* orthorhombic InO4PZn (No. 33): r2SCAN+rVV10 (remark: without LO-TO splitting) ω_max(Γ) 1099 cm^-1
* monoclinic CaHf2S4 (No. 10): r2SCAN theoretical density 5.81 g/cm3, signed distance to the hull of all other phases (positive above) 42 meV atom⁻¹, cohesive energy E_c 5.73 eV/atom, D(E_F) 0.32 per eV per atom